Calculated properties

tin zirconium bromide (SnZrBr6) (space group #12), 2D sheet, layer number N = 1
functional: HSE06+D3
calculated electronic band gap: 2.74 eV